{"formula": "Mo3Si", "sg": "Pm-3n", "case": "Cr3Si-type phase, under pure shear stress on (001) along [010]", "xc": "r2SCAN meta-GGA", "ΔV/V_0 at shear strain γ = 1.4% [%]": 0.0, "ΔV/V_0 at shear strain γ = 3.5% [%]": 0.0, "ΔV/V_0 at shear strain γ = 7% [%]": 0.2, "ΔV/V_0 at shear strain γ = 10.5% [%]": 0.4, "ΔV/V_0 at shear strain γ = 14% [%]": 0.8, "ΔV/V_0 at shear strain γ = 17.5% [%]": 1.2}
{"formula": "Ag", "sg": "Fm-3m", "case": "in tension along [111], other stresses relaxed", "xc": "r2SCAN meta-GGA", "remark": "past the first instability in r2SCAN", "volumetric strain at a tensile strain of 10% [%]": 5.4, "volumetric strain at a tensile strain of 12.5% [%]": 7.0, "volumetric strain at a tensile strain of 15% [%]": 8.7, "volumetric strain at a tensile strain of 17.5% [%]": 10.6, "volumetric strain at a tensile strain of 20% [%]": 12.4, "volumetric strain at a tensile strain of 21.3% [%]": 13.4}
{"formula": "Ni2Si", "sg": "Pnma", "case": "Co2Si-type, b < a < c, (010)[001] shear, all other stress components relaxed", "xc": "r2SCAN meta-GGA", "ΔV/V_0 at shear strain γ = 21% [%]": 1.2, "ΔV/V_0 at shear strain γ = 24.5% [%]": 1.2}
{"formula": "SiC", "sg": "F-43m", "case": "tensile axis ∥ [211], all other σ_ij = 0", "xc": "r2SCAN meta-GGA", "volumetric strain at a tensile strain of 15% [%]": 12.1, "volumetric strain at a tensile strain of 17.5% [%]": 14.4, "volumetric strain at a tensile strain of 18.8% [%]": 15.6, "volumetric strain at a tensile strain of 20% [%]": 16.9}